DFT results

At the r2SCAN+SOC level, TiHfN (Cmmm, #65) (-2.4% [010] uniaxial strain) shows a density of states within about 0.2 eV of the Fermi energy of 0.405 states/eV per atom. Measurements on Ba0.5Sr0.5TiO3 (alloy, Pm-3m) find an optical gap of 3.2 eV (film, spin-coated at 8000 rpm on Si, annealed at 850 C, Tauc plot from reflectance). At the PBEsol level, BST50 (Pm, #6) shows a calculated band-gap energy of 2.01 eV. According to RPBE, tetragonal lithium indium oxide (+2.4% biaxial strain in (001), no Poisson relaxation) has a ΔE vs. the undeformed cell of 10.71 meV per atom and an average of the two in-plane principal stresses (tension taken as positive) of 5.503 GPa. According to PBEsol, PbRu2SnO6 (P4/mmm) has a density ρ of 8.588 g cm⁻³, a mean nearest-neighbour distance of 2.119 Å, a cell parameter a of 3.922 Å, a c of 7.843 Å and an average distance from the Ru site to its 6 nearest neighbors of 1.961 Å. At the LDA level, InAl2As2Sb (Imm2) (-0.8% uniaxial strain along [010]) shows a ΔE vs. the undeformed cell of 0.462 meV per atom and a tension-positive uniaxial stress of -0.734 GPa. According to r2SCAN, NbRuSr2O6 (I4/m, #87) (+0.75% biaxial strain parallel to (001)) has a net magnetic moment μ of 0.10 μ_B/atom. According to HSE06@PBE, an ultrathin sheet of GeAs2STe3 (remark: doubtful: the step to a band edge, which was taken from another method's bands, may not hold here) has an electron affinity (EA) of 4.55 eV. According to PBE, nickeline (NiAs) (P63/mmc) (at 10 GPa) (remark: without LO-TO splitting) has a top zone-centre optical mode of 314 cm⁻¹. At the PBEsol level, AlGaPSb (P3m1, #156) shows a volume per atom of 24.5 A^3/atom. According to PET-OMAD-S (machine-learned potential), AlGaAsSb (Pmm2, #25) has a bulk modulus B of 56 GPa. According to PBE0, CdZn2S3 (P3m1) (+2.4% biaxial strain in the (0001) plane, other dimensions held) has a calculated minimum vertical band gap of 3.020 eV. At the PBE0@PBE level, ordered Ga0.5Al0.5As (P3m1, #156) (external pressure of 1.5 GPa) shows a calculated band-gap energy of 2.36 eV. According to PBEsol, MgZnSi2O6 (Cm) has an E_f of -2.57 eV per atom. According to PBEsol, wurtzite gallium(III) arsenide (+0.75% biaxial strain parallel to (0001)) has a lowest zone-center optical phonon frequency (negative if imaginary) of 53.15 cm⁻¹. According to PBEsol, VTiHfN3 (P3m1, #156) (-1.6% biaxial strain parallel to (10-10)) has a volume per atom of 9.5 A^3/atom. At the HSE06 level, Mo4Te3 (R-3m, #166) shows a calculated band-gap energy of 0.00 eV. According to r2SCAN+rVV10, CuZn2O3 (Cm) (remark: doubtful) has a density of states within about 0.4 eV of the Fermi energy of 0.324 states/eV per atom and an electron spin polarization in an energy window around EF of -75.53 %. According to PBE, an ultrathin sheet of stannic oxide (remark: doubtful) has an electron affinity (EA) of 5.76 eV. According to SevenNet-l3i5+D3(BJ) (machine-learned potential), ordered Mg0.8Cd0.2O (Immm, #71) (remark: without LO-TO splitting) has a top zone-centre optical mode of 615 cm⁻¹. According to HSE06@PBE, AlB7P8 (Pmm2, #25) has a calculated band-gap energy of 1.03 eV. At the PBE level, an ultrathin sheet of PbCdO2 shows a lowest zone-center optical phonon frequency (negative if imaginary) of 100.4 cm⁻¹. According to r2SCAN, Ir3Al (Pm-3m) has a density ρ of 17.74 g cm⁻³, a mean nearest-neighbour distance of 2.713 Å, a cell parameter a of 3.837 Å and an average distance from the Al site to its 12 nearest neighbors of 2.713 Å. At the MACE-MPA-0 (machine-learned potential) level, Ta2LaLuO8 (P2, #3) shows a lowest zone-center optical phonon frequency (negative if imaginary) of 16.62 cm⁻¹. According to PET-MAD-S 1.6 (machine-learned potential), Cu2Ni (I4/mmm, #139) (+1.6% biaxial strain in (001), no Poisson relaxation) has a ΔE vs. the undeformed cell of 5.778 meV per atom and an average of the two in-plane principal stresses (tension taken as positive) of 4.981 GPa.